[r2SCAN+D4] Al2S2Se [I41md]: CBM effective mass = 0.38 m_0
[r²SCAN] TiPtCuIn [F-43m]: lowest zone-center optical phonon frequency (negative if imaginary) = 94.24 1/cm
[HSE06] TiRu2RhAl2 [Cmmm] (remark: without LO-TO splitting): maximum zone-center phonon frequency (no LO-TO splitting) = 352 1/cm
[r²SCAN] BaYPd2P2 [P-3m1]: mean atomic volume = 21.5 A^3/atom
[PBEsol] Ge2SiN4 [Imma], -0.75% biaxial strain in the (001) plane: energy difference ΔE with respect to the unstrained lattice = 1.509 meV atom⁻¹, mean biaxial stress (tension positive) = -3.480 GPa
[r²SCAN] W3Zn2CdGe6 [Fmmm]: theoretical density = 10.64 g/cm^3, mean NN distance = 2.689 Å, a = 5.483 Å, unit-cell edge length b = 7.920 Å, c-axis lattice parameter = 17.69 Å, mean bond length between the Ge site and its 12 nearest neighbours = 2.836 Å
[rVV10] Ge2MnSe4 [R-3m]: formation enthalpy = -0.32 eV atom⁻¹
[LDA] Tl2CdZnF6 [P4/mmm], at 2 GPa: mean atomic volume = 14.3 A^3/atom
[PBEsol] WRu2Cu [Fm-3m]: lowest zone-center optical phonon frequency (negative if imaginary) = 140.4 1/cm
[PBEsol] ScNb2Mn3 [P4/mmm], at 8 GPa: lowest zone-center optical phonon frequency (negative if imaginary) = 88.37 1/cm
[LDA] Rb2VCl3F [Immm], +1.6% uniaxial strain along [001] (remark: not the ground state): largest single-site spin moment (m_max) = 3.055 μ_B
[r²SCAN] monoclinic Ga2O3, +3% biaxial strain in the (010) plane, other dimensions held: lowest zone-center optical phonon frequency (negative if imaginary) = 107.2 1/cm, ε∞ (isotropic average) = 3.891, orientationally averaged refractive index in the long-wavelength limit = 1.973 [experiment: unstrained Ga2O3 (C2/m): refractive index = 1.84 (single crystal, at 980 nm, lower of two values); unstrained Ga2O3 (β, C2/m): electronic permittivity = 3.6]
[r²SCAN] ordered Rb2S0.5Se0.5 [P4/mmm], -1% biaxial strain in the (001) plane: energy difference ΔE with respect to the unstrained lattice = 0.779 meV atom⁻¹, mean biaxial stress (tension positive) = -0.305 GPa
[MACE-MPA-0 (machine-learned potential)] Ta2Nb2AsN3 [Pmm2], +0.8% biaxial strain in the (001) plane (remark: doubtful: it relaxed to a cell whose proportions differ from the given one's by over 8%; without LO-TO splitting): maximum zone-center phonon frequency (no LO-TO splitting) = 446 1/cm
[r²SCAN] TaRhPt [Imm2]: a = 2.861 Å, unit-cell edge length b = 3.779 Å, c-axis lattice parameter = 8.569 Å, theoretical density = 17.17 g/cm^3, mean NN distance = 2.743 Å
[r2SCAN+D4] ordered Cd0.25Zn0.75O [P-4m2]: formation enthalpy = -1.53 eV atom⁻¹